Simulation summary

A Zn atom (bonded to 4 O; 3.26 Å from the defect) at interstitial H (charge -1; as a hydroxyl; nearest metals In at 2.6 Å, Zn at 2.6 Å, In at 2.7 Å, Zn at 2.7 Å and In at 2.8 Å) in amorphous oxide with a metal composition of In:Ga:Zn = 5:1:6 was studied in r²SCAN (remark: not checked against measurements; a learned potential made the glass; the structure isn't a minimum in HSE06; it may ionize in a larger cell; metals trap two of the electrons, and in HSE06 such forms are almost never as stable as charge +1; without the cell's charged background, about 0.2 eV higher per unit of positive charge; with the core hole its sign may differ), where its ΔEB(Zn 1s, initial state) with respect to the pristine-film Zn average equals -0.20 eV and its initial-state chemical shift of the Zn 1s XPS binding energy from the same atom's defect-free value equals 0.09 eV.
Within HSE06 ΔSCF on r2SCAN geometries, a sulfur–phosphorus defect pair (S_{O}–P_{Si}) in alpha-quartz silicon dioxide [P3_221] (charge -1, atom: P with 3 O at 1.65 to 1.68 Å, part of the defect) (remark: such values missed their lab check, which had only other elements) is found to have a ΔEB(P 2p) relative to P_Si (q = +1) of -5.34 eV.
Within r2SCAN+rVV10, polar orthorhombic (Pca21) ZrO2 with Ge on 6.25% of the cation sites ((001) film at -1% biaxial strain, one quasi-random Zr30Ge2O64 cell) is found to have a mass density ρ of 6.074 g/cc and an effective frequency of the polar lattice vibrations of 302 cm^-1.
F_i defect in amorphous In-Zn oxide, cation ratio In:Zn = 1:5 (fluoride site at q = -1, F–Zn bond lengths 1.98 and 1.98 Å, Fermi level at the CBM, referenced to ½F2) was studied in r²SCAN (remark: a learned potential made the glass; not checked against measurements; one site in one model), where its formation energy at charge -1 equals -3.15 eV.
Within PBEsol on HSE06 geometries, Al on Si's site next to a vacancy of N in β-Si3N4 [P63/m] (charge -1, spin 1/2, on the N site with 3 Si at a mean 1.73 Å, about Cs symmetry, nucleus: N with 3 Si at 1.74 to 1.78 Å, 1.78 Å from the atom with the most spin) is found to have an a_iso(¹⁴N) of 10.8 MHz, a ¹⁴N anisotropic hyperfine constant b (A∥ = a + 2b) of 0.82 MHz, a ¹⁴N quadrupole coupling constant e²qQ/h of -2.27 MHz and a site spin magnetisation (Voronoi-cell integration) of 0.017 electrons.
the fragmentation of surface-bound CH2NH2 into surface-bound CH2 and NH2 on the Si-terminated (021) plane of C49-type TiSi2 (a shortest, b longest) was studied in rev-vdW-DF2 (remark: not checked against measurements), where its ΔE of reaction with adsorbates at infinite separation equals -0.79 eV.
Within B2GP-PLYP-D3(BJ)//ωB97X-D3(BJ), the gas-phase ion-pair dissociation e⁻ + TaCl4(NC4H8) → TaCl3(NC4H8)⁺ + Cl⁻ + e⁻ (ligand: pyrrolidino) (remark: not checked against measurements) is found to have a thermodynamic threshold (T = 0 K) of 6.61 eV.
An ordered monolayer of the thiol C7H8S (R-SH → RS* + H*, R = benzyl, H* on a surface anion) on clean (-111) surface of monoclinic HfO2 (areal density 4.58 nm⁻², 2-molecule supercell) was studied in r2SCAN+rVV10 on rev-vdW-DF2 geometries (remark: this kind of calculation missed its lab check; such changes were mostly too negative; protons moved, so the layer isn't quite the equation's product), where its coating-induced work function change Δφ from the vacuum level shift under flat-band conditions equals -0.77 eV.
Within BEEF-vdW on rescaled rev-vdW-DF2 geometries, substitutional Zn at a site 4.1 Å below the Cu(111) surface (remark: the same calculation in rev-vdW-DF2 missed its lab check on pure metals) is found to have a reaction energy ΔE for host + Zn(s) → Zn-substituted host + Cu(s) of -0.21 eV.
Within r2SCAN ΔSCF on r2SCAN+rVV10 geometries, a surface Mo atom (bonded to 10 Mo, and to Mg of the adsorbate; 0.1 Å below the adsorbate-free surface's top heavy atom; one of 2 alike) beside intact adsorbed MgCp2 on bare Mo(110) (coverage 0.89 per nm²) (remark: its lab check passed, but had no case like this; partly dissociated, with a bond stretched by over 18%) is found to have a binding energy of the Mo 3d5/2 photoemission line (zero at the Fermi level, calibrated using one measured line) of 227.45 eV, a molybdenum 3d5/2 core-electron binding energy shift (ΔCEBE) from the same level in the substrate of -0.44 eV, an initial-state contribution to the substrate-referenced molybdenum 3d5/2 binding-energy shift of -0.35 eV and a final-state component of the Mo 3d5/2 CLS (referenced to the substrate line) of -0.09 eV.
Within r2SCAN with spin–orbit coupling + Boltzmann transport with a constant relaxation time, Mo3Ni2N [P4132] (r2SCAN structure) (remark: the same calculation in r2SCAN missed its lab check on Hall coefficients for a constant mean free path; may not be converged) is found to have an initial slope dρ_H/dB of the ordinary Hall resistivity at 295 K (negative if electron-like) of 2.69 ×10⁻¹⁰ m³/C.
Within PBE0-D3(BJ)//ωB97X-D3(BJ), the gas-phase dissociative ionization e⁻ + Rh(acac)(cod) → Rh(acac)⁺ + cod + 2 e⁻ (acac: acetylacetonato, cod: 1,5-cyclooctadiene) (remark: not checked against measurements) is found to have a thermodynamic threshold (T = 0 K) of 10.65 eV.
Within CCSD(T)//ωB97X-D3(BJ), the gas-phase dissociative electron attachment e⁻ + WMe → W⁻ + CH3 (remark: not checked against measurements) is found to have a thermodynamic threshold (T = 0 K) of 1.49 eV.
Within ωB97M-V//r2SCAN+rVV10, tricarbonyl(1,3-cyclohexadiene)ruthenium adsorbed on Si(100)-(2×1), with one H on each dimer atom (undissociated, 0.85 molecules/nm²) (remark: not checked against measurements) is found to have a binding energy to the surface (negative if bound) of -0.58 eV.
An O atom (bonded to 3 In and 1 Ga; 3.26 Å from the defect) at interstitial H (charge +1; as a hydroxyl; nearest metals Zn at 2.5 Å, Zn at 2.5 Å, In at 2.6 Å, In at 2.8 Å and In at 3.1 Å) in InGaZnO4 in the amorphous phase was studied in HSE06 on r2SCAN geometries (remark: such values missed their lab check; a learned potential made the glass; includes a lasting rearrangement of the glass), where its ¹⁷O quadrupole coupling constant (C_Q) equals 3.07 MHz.
Zr on Ga's site in zinc-blende GaSb [F-43m] (in the growth that favours it most, with chemical potentials relative to the elements of -1.74 eV for Zr and -0.29 eV for Ga) was studied in r2SCAN+rVV10 with HSE06 band edges (remark: an unsure finite-size correction; the defect may not keep this charge in a larger cell; not checked against measurements), where its formation energy at the VBM for charge state -2 equals 4.71 eV.